Calculated properties

Within RPBE, ordered EuCd0.5Zn0.5 (P4/mmm, #123) (remark: doubtful) is found to have an average DOS within approximately ±0.2 eV of the Fermi level of 0.600 states/eV per atom, a ⟨vF⟩ of 5.209 10⁵ m/s and a spin polarisation near the Fermi level of -1.07 %. ZrSi4GeN8 (I-4, #82) (-0.8% (001) biaxial strain) was studied in GGA-PBE, where its ΔE vs. the undeformed cell equals 0.949 meV atom⁻¹ and its ⟨σ∥⟩ (tension positive) equals -1.747 GPa. Within GGA-PBEsol, TaNbSb2O10 (Pm, #6) (-2.4% (001) biaxial strain) (remark: doubtful) is found to have a reciprocal of the direction-averaged inverse hole effective mass of 2.180 m0. NbPtS2Se2 (P2/m) was studied in LDA, where its lowest q = 0 optical phonon frequency ν_opt (minus sign if imaginary) equals -151.9 1/cm. TaTiN (P4/nmm, #129) (+1% (100) biaxial strain) was studied in PET-OMat-S (machine-learned potential), where its average volume per atom equals 13.0 Å³ per atom. SrAg2Si2 (I4/mmm, #139) (+2% (001) biaxial strain) was studied in r²SCAN (remark: doubtful), where its ΔE vs. the undeformed cell equals 5.728 meV atom⁻¹. Ru6GeSi2 (P-62m, #189) was studied in MACE-MPA-0 (machine-learned potential) (remark: without LO-TO splitting), where its top zone-centre optical mode equals 417 1/cm. ZrPt2Se6 (P-3m1) was studied in PBE+D3(BJ), where its average volume per atom equals 21.4 Å³ per atom. Within r²SCAN, pyrite-type CuS2 is found to have a unit-cell parameter a of 5.784 Å, a ρ_calc of 4.383 g/cm³, a nearest-neighbor distance averaged over all atoms of 2.159 Å, a shortest Cu–X distance (X in the first shell) of 2.453 Å and a distance from Cu to its farthest first-shell neighbor of 2.453 Å. Experimentally, CuS2 (Pa-3) has a = 5.79 Å (pyrite) and a density of 4.24 g/cm³ (pyrite type). Hf2VTiO8 (Pmm2, #25) was studied in GGA-PBE, where its magnetization M equals 0.08 Bohr magnetons per atom. ordered CdS0.2Te0.8 (I4/mmm, #139) was studied in r²SCAN, where its calculated band gap Eg equals 0.00 eV. Al4HfZrC5 (R3m) (at 6 GPa) was studied in BLYP, where its average DOS within approximately ±0.4 eV of the Fermi level equals 0.150 states/eV per atom.